Computed values

Task: estimate the DFT-LDA result for Ge$_{2}$TeS$_{6}$ (C2/m, No. 12) (remark: doubtful: it includes the strain energy of another functional's geometry).
Answer: E$_{f}$ -0.23 eV atom⁻¹

Q: What does BEEF-vdW give for Hf$_{3}$TaNb$_{2}$C$_{6}$ (C2/m, No. 12) (remark: doubtful: it includes the strain energy of another functional's geometry)?
A: The E$_{f}$ is -0.84 eV atom⁻¹.

Task: estimate the r2SCAN meta-GGA result for Sr$_{2}$P (Fd$\bar{3}$m, No. 227).
Answer: E$_{f}$ -1.04 eV atom⁻¹

Task: estimate the r2SCAN+SOC result for YRu$_{2}$ (P6$_{3}$/mmc, No. 194) (remark: doubtful: it includes the strain energy of another functional's geometry).
Answer: E$_{f}$ -0.33 eV atom⁻¹